Computed values

Within PBEsol on rescaled r2SCAN geometries, cleavage along a (111) plane doped with P at Si sites in CoSi2 [Fm-3m, cubic] (fluorite-type structure, 2.05 P per nm² or 1 per 4 primitive cells of the plane, neutral cell, cut between atomic planes 1.53 Å apart, with Si outermost on both sides) (remark: not checked against measurements) is found to have a change in rigid work of separation per P atom relative to the pure crystal of -0.84 eV, a maximum traction under rigid separation (estimated at the r2SCAN peak-traction opening) of 27.9 GPa and a relative shift of the maximum traction from the pure-crystal value, estimated at the opening of maximum traction in r2SCAN of -4.2 %.